First-principles data

Crystal  Space group  Case  Method  Remark  Result
Br₈Co₃Zn  -  nanosheet  DFT-r2SCAN  -  IP 6.77 eV
HfO₁₂Pb₄Sn₂Zr  Amm2  -  MACE-MPA-0 (machine-learned potential)  -  mean atomic volume 14.6 Å³ per atom
Bi₃SbSe₂Te₄  Cm  nanosheet, 2L  HSEsol  doubtful  electron affinity 5.22 eV
CaNi₂Si  P6₃/mmc  -  DFT-PBE  doubtful: it includes the strain energy of another functional's geometry  heat of formation -0.51 eV atom⁻¹
MgPbSeTe  R3m  neutral selenium monovacancy (V_{Se}), 28-site supercell, all Δμ = 0 relative to the elemental phases  DFT (LDA)  doubtful: it includes the strain energy of another functional's geometry  E_form 2.70 eV
MgO₂Zn  Pm  -  DFT-r2SCAN  -  lattice parameter a 4.538 Å; b 3.232 Å; lattice parameter c 9.674 Å
Ge₂S₇SeSn₂  -  nanosheet  SCAN  doubtful  IP 6.71 eV
zinc silicate-II  -  neutral copper interstitial (Cuᵢ), 28-atom supercell  DFT-PBE  -  maximum displacement of a host atom from its unrelaxed position 1.209 Å